Q: What does RPBE//r²SCAN+rVV10 give for the reaction O-Si(OEt)3* + H2O → O-Si(OH)(OEt)2* + EtOH (co-reactant's ligand exchange; following O-H* + Si(OEt)4 → O-Si(OEt)3* + EtOH; the grafted Si is bonded to one O of the surface) on hydroxylated α-Al2O3(0001) with 15.3 bridging OH per nm² (simulation cell of area 1.37 nm²) (remark: not checked against measurements)?
A: The binding energy of the reactant to the surface (negative if bound) is -0.16 eV, the reaction energy after byproduct desorption, relative to the separated reactants is -0.37 eV, the energy of the adsorbed products relative to the separated reactants, prior to desorption is -0.08 eV and the ΔE_des (gaseous product) is -0.29 eV.

Q: What does harmonic transition-state theory on r²SCAN+rVV10//rev-vdW-DF2 give for the reaction CH3OH* → CH3O* + H* on Ru(0001) precovered with 1.9 (Cp) per nm² (1.59 nm² cell) (remark: the same calculation in rev-vdW-DF2 missed its lab check on clean surfaces' barriers)?
A: The log10 of the rate constant of the forward reaction in s⁻¹ at 200 °C is 9.0, the log10 of the rate constant of the forward reaction in s⁻¹ at 300 °C is 9.6, the log10 of the rate constant of the forward reaction in s⁻¹ at 400 °C is 10.0 and the log10(k_rev/s⁻¹) at 300 °C, per site at unit coverages is 2.5.

Q: What does HSE06 on r²SCAN geometries give for an O atom (bonded to 2 In and 1 Ga at 1.94 to 2.09 Å) in amorphous In-Ga-Zn-O (In:Ga:Zn = 1:2:1) (sample 5, generated by quenching, no defect introduced) (remark: such values missed their lab check; a learned potential made the glass)?
A: The C_Q(¹⁷O) is 5.89 MHz.

Q: What does DFT (r2SCAN) give for interstitial H near the interface of pseudomorphic Si on Si0.75Ge0.25(001) (2.7 Å into the Si0.75Ge0.25 from interface 1, 2 Si neighbours at charge +1, 1 Si at charge -1) (remark: one site in one model; the same calculation in HSE06 missed its lab check)?
A: The +1/-1 trap level above the Si0.75Ge0.25 valence band edge is 0.37 eV.

Q: What does HISS give for Ge dangling bond back-bonded to two Ge and one O near the HfO2/Ge(001) interface (0.4 Å into the Ge from interface 2, the lower (001) face of Ge against HfO2, total charge -1, reaction: Ge-H + H in a bond of the channel → bare Ge + H2) (remark: one path at one site in one model; the bonds that change differ from those named; may include a change elsewhere in the stack; the products have a lower arrangement; not checked against measurements)?
A: The Ea,rev is 1.54 eV.

Q: What does binary-encounter-Bethe (BEB) theory on G0W0 levels//ωB97X-D3(BJ) give for gaseous GeF (name: fluorogermylidyne radical) (remark: not checked against measurements)?
A: The position of the maximum in the electron ionisation cross-section is 71 eV.

Q: What does DD-PBE0 on HSE06 geometries give for a Cd–Fe defect pair (Cd_Ga–Fe_Ga) in wurtzite GaN (space group P63mc, #186) (spin-5/2 center with charge -1, near-Cs symmetry)?
A: The total cadmium spin population is 0.01 electrons, the total iron spin population is 4.05 electrons, the total gallium spin population is 0.12 electrons and the total nitrogen spin population is 0.82 electrons.

Q: What does rev-vdW-DF2//r²SCAN+rVV10 give for the reaction SiH3(NiPr2) → SiH3* + NiPr2* (dissociative adsorption) on Cu(111) clean surface (surface supercell of 0.88 nm²) (remark: not checked against measurements)?
A: The E_ads of the unreacted molecule (negative = bound) is -0.69 eV, the reaction energy from separated reactants to product is -0.08 eV and the reaction energy relative to the separated reactants, product at the best site found is -0.25 eV.

Q: What does DFT-PBEsol give for antipolar orthorhombic (Pbca) ZrO2 with Ga on 12.5% of the cation sites and compensating vacancies on 3.12% of the O sites (clamped to the polar phase's (001) plane at -2% biaxial strain, in its own lowest orientation, one quasi-random Zr28Ga4O62 cell) (remark: not checked against measurements)?
A: The total energy minus that of the monoclinic film is 37.6 meV per formula unit.

Q: What does optB86b-vdW give for bilayer MoSSe with the S–S interface (Se–Mo–S/S–Mo–Se) and AbA BcB stacking (biaxially strained by -2%, stacking written from the bottom layer up, anion sites capitalized) (remark: not checked against measurements)?
A: The electrostatic potential offset between vacuum plateaus (top minus bottom) is -66.2 mV, the rigid-layer shear mode frequency is 19.6 cm^-1, the interlayer breathing mode frequency in the rigid-layer approximation is 32.4 cm^-1, the ΔEVB at K (two highest valence bands) is 68 meV and the change in average atomic-site electrostatic potential from the bottom layer to the top layer is -64.2 mV.

Q: What does DFT (r2SCAN) give for a Si vacancy near the relaxed Si0.25Ge0.75(001)/SiO2 interface (1.0 Å into the Si0.25Ge0.75 from interface 1, at a site bonded to 1 Ge + 1 O + 2 Si) (remark: one site in one model; shallow levels aren't counted; a nearby site is lower; a lower state of another sort isn't counted; includes a wider rearrangement of the stack; its rebonding leaves an atom further out short of a bond)?
A: The charge state with minimum formation energy at the Si0.25Ge0.75 VBM is 0.00 e and the thermodynamically stable charge state at EF = E_CBM in Si0.25Ge0.75 is -2 e.

Q: What does DD-r²SCAN give for a Zn–H defect pair (Zn_In–H_i) in bixbyite In2O3 (In site type: 6 × O at mean 2.19 Å, spin polarization 1 μB at q = +1 and 0 μB at q = 0, metastable minimum used for q = 0) (remark: the carrier changes its orbital on the way; the host also self-traps holes; from an extrapolated curve; such barriers missed their lab check, and real ones can be far lower)?
A: The classical hole trapping barrier from configuration-coordinate potential energy curves, defect charge 0 before capture is 0.00 eV.

Q: What does DFT (r2SCAN) give for an excess Mo atom in non-crystalline SrTiO3 (total cell charge +6, mean over cells of the lowest-energy site) (remark: a learned potential made the glass)?
A: The atoms-in-molecules (AIM) charge on Mo is 2.83 e and the net spin moment is 0.0 μ_B.

Q: What does r²SCAN+rVV10 give for a surface O atom (bonded to 2 Hf, and to Nb of the adsorbate; 0.6 Å below the adsorbate-free surface's top heavy atom) beside intact adsorbed NbCl5 on hydroxylated monoclinic HfO2(-111) surface (2.3 terminal OH/nm², 2.3 bridging OH/nm²) (θ = 0.76 nm⁻²) (remark: a bond of the surface opens)?
A: The minimum bond distance r_min(O–Hf) is 2.19 Å, the largest bond length d(O–Hf) is 2.29 Å and the O(surface)-Nb(adsorbate) bond distance is 1.86 Å.

Q: What does PBEsol on HSE06 geometries give for a Ge–Zr defect pair (Ge_Si–Zr_Si) in alpha-quartz SiO2 (charge -1, spin 1/2, about C1 symmetry, nucleus: Si with 4 O at 1.59 to 1.64 Å, 3.08 Å from the atom with the most spin) (remark: a lower, rearranged state exists)?
A: The atomic spin population (Voronoi partitioning) is 0.010 electrons.

Task: estimate the r²SCAN+rVV10 on rescaled r²SCAN geometries result for an O interstitial (O_i) in MoN (space group Pnma, #62) (host N forced off its site and replaced there by O, exposed to 1 bar H2O + 1 bar H2, compound formation suppressed) (remark: not checked against measurements; the defect's cell may have distorted, which slightly raises its energy; the lowest interstitial has a host atom off its site, which may take a high barrier to reach; in the undisturbed crystal it would dissolve less, bind to vacancies much more strongly and perhaps move faster).
Answer: common logarithm of the equilibrium O-to-host atom ratio in solid solution at 100 °C -44.2, common logarithm of the equilibrium O-to-host atom ratio in solid solution at 400 °C -25.3 and common logarithm of the equilibrium O-to-host atom ratio in solid solution at 800 °C -16.4

Q: What does hybrid DFT (HSE06) give for a N–Ti defect pair (N_C–Ti_Si) in 4H-SiC (space group P63mc, #186) (4H polytype, charge 0, spin 1/2, on the hexagonal site of C and the quasi-cubic site of Si, about Cs symmetry, nucleus: Ti with 3 C at 2.01 to 2.13 Å and 1 N at 2.11 Å, part of the defect and with the most spin)?
A: The atomic spin population (Voronoi partitioning) is 0.853 electrons, the s contribution to the site's PAW-sphere spin magnetisation is 0.007 electrons, the atomic p spin population ρp (PAW sphere) is 0.005 electrons and the d-orbital spin population in the atom's PAW sphere is 0.792 electrons.

Task: estimate the harmonic transition-state theory on RPBE//rev-vdW-DF2 result for the reaction SiHCl3* → SiHCl2* + Cl* on Si-terminated tetragonal MoSi2(112) precovered with 3.6 (Cp) per nm² (A = 1.65 nm²) (remark: the barrier may be too high, as the path starts above the reactants' lowest state; the layer rearranges into a higher form than its reference, and a lower one may exist; the search may have missed a lower arrangement of the layer; DFT didn't follow the whole path).
Answer: log10 of the reactive sticking coefficient at 300 °C, neglecting site blocking by the layer -33.8

Q: What does r²SCAN on HSE06 geometries give for Si on Y's site next to Zr on Y's site in cubic Y2O3 (space group Ia-3) (charge +1, spin 1/2, on the Y site with 6 O at a mean 2.28 Å and the Y site with 6 O at a mean 2.28 Å, about C1 symmetry) (remark: this charge is never the stable one)?
A: The total oxygen spin population is 0.34 electrons, the total silicon spin population is 0.01 electrons, the total yttrium spin population is 0.21 electrons and the total zirconium spin population is 0.44 electrons.

Task: estimate the DFT (r2SCAN) result for a substitutional Co impurity at the Ge site (Co_Ge) in rutile GeO2 (space group P42/mnm, #136) (spin magnetic moments of 2 and 3 μB in charge states -1 and -2, respectively, metastable in charge state -1) (remark: a lower electronic state was found; from an extrapolated curve; such barriers missed their lab check, and real ones can be far lower).
Answer: classical hole trapping barrier from configuration-coordinate potential energy curves, defect charge -2 before capture 0.59 eV

Q: What does rev-vdW-DF2 give for Zr(CH3C(CH2)CH3)CpCl2 adsorbed on Al-terminated D023-ZrAl3(110) (remark: a bond is so stretched that an adsorbate may be little more than its pieces; some starts fell apart, so it may be short-lived)?
A: The d_min(Zr–Al), adsorbate Zr to surface Al is 3.01 Å, the d_min(C–Al), adsorbate C to surface Al is 2.03 Å, the d_min(H–Zr), adsorbate H to surface Zr is 2.23 Å, the d_min(Cl–Al), adsorbate Cl to surface Al is 2.30 Å, the Zr-H bond length of the adsorbed species is 2.18 Å and the C-H bond length of the adsorbed species is 1.15 Å.

Task: estimate the PBEsol on HSE06 geometries result for Sc on Al's site next to interstitial N in wurtzite AlN (space group P63mc) (charge +1, spin 1, about Cs symmetry, nucleus: Al with 4 N at 1.83 to 1.86 Å, 1.83 Å from the atom with the most spin) (remark: the isotropic part lacks core polarization).
Answer: ²⁷Al Fermi contact coupling A_iso 13.9 MHz and b(²⁷Al) = (A∥ − A_iso)/2 4.57 MHz

Q: What does rev-vdW-DF2 give for RuCl2(CO)3 adsorbed on Ru/Si-terminated CsCl-type RuSi(110) precovered with 10.3 H per nm² (0.97 nm² cell) (remark: this method missed its lab check on clean surfaces)?
A: The ΔE_ads (negative for stable adsorption) is -2.21 eV and the shift in adsorption energy vs. the clean surface (positive if weaker) is 0.94 eV.

Task: estimate the r²SCAN+rVV10 result for Hf0.5Zr0.5O2:(Mg,Nb) in the polar Pca2₁ phase, on 6.25% and 12.5% of cation sites respectively (unstressed, disorder represented by a single Hf13Zr13Nb4Mg2O64 quasirandom cell).
Answer: ECN(Nb) 6.4, mean Nb bond length 2.038 Å, ECN(Hf) 6.7, mean Hf bond length 2.127 Å, ECN(Zr) 6.6 and mean Zr bond length 2.137 Å